Formula & Symmetry & Method & Result \\
\hline
triclinic Co$_{2}$Fe$_{3}$Sn(PO$_{4}$)$_{6}$ & #1 & r²SCAN+U & avg. Bader charge (Co) 1.61 e; avg. Bader charge (Fe) 2.06 e; avg. Bader charge (Sn) 2.75 e; avg. Bader charge (P) 3.90 e; avg. Bader charge (O) -1.48 e \\
monoclinic sodium zinc orthosilicate & #7 & r2SCAN meta-GGA & avg. Bader charge (Na) 0.88 e; avg. Bader charge (Zn) 1.31 e; avg. Bader charge (Si) 3.30 e; avg. Bader charge (O) -1.59 e \\
tetragonal CaNiRuGa$_{2}$ & #119 & r2SCAN meta-GGA & avg. Bader charge (Ca) 1.43 e; avg. Bader charge (Ni) -0.39 e; avg. Bader charge (Ru) -0.76 e; avg. Bader charge (Ga) -0.14 e \\
tetragonal Ba$_{4}$Sn$_{2}$F & #139 & r2SCAN meta-GGA & avg. Bader charge (Ba) 1.22 e; avg. Bader charge (Sn) -2.00 e; avg. Bader charge (F) -0.89 e \\